Simulation summary

At the DFT (PBEsol) level, a neutral interstitial Cu atom in ordered Mg0.125Zn0.875S0.125Se0.875 (Cm, monoclinic) (periodic cell with 32 atoms) shows a theoretical widest gap near the Fermi level of 1.165 eV and a theoretical gap between filled and empty levels of 0.000 eV.
According to HSEsol, the (100) face of Ta2Au (Fmmm, orthorhombic) (9.1-Å-thick slab) (remark: doubtful: it includes the strain energy of another functional's geometry) has a surface energy of 2.70 J/m2.
According to r²SCAN-L, a neutral Ru vacancy (next to 2 Nb, 2 Ta and 4 Ti) in Ti3Ta2NbRu6 (I4/mmm, tetragonal) (periodic cell with 24 atoms) has a density of states within about 0.4 eV of the Fermi level of 0.744 states/eV per atom.
According to r²SCAN+D3(BJ)+SOC, the (100) face of MgPd5Zn2 (I4/mmm, tetragonal) (4.1-Å-thick slab) has a work function of 4.47 eV.
At the DFT (PBEsol) level, Na2PuCl6 (C2/m, monoclinic) (remark: doubtful) shows a mean electron mass of 6.45 m_e.
According to DFT (r2SCAN), a neutral Ti vacancy (site 4 of 4) in ZrTi4VN6 (P1) (36-atom cell) has a density of states within about 0.4 eV of the Fermi level of 0.336 states/eV per atom.
According to HSEsol, the (010) face of Mg3In2Ga (Cmmm, orthorhombic) (6.8-Å-thick slab) (remark: doubtful: it includes the strain energy of another functional's geometry) has a surface energy of 0.77 J/m2.
According to hybrid DFT (HSE06), Te replacing P (site 3 of 3) in In5AlP6 (C2, monoclinic) (on 1 of 18 sublattice sites) (remark: doubtful: it includes the strain energy of another functional's geometry) has a substitution energy of 1.32 eV.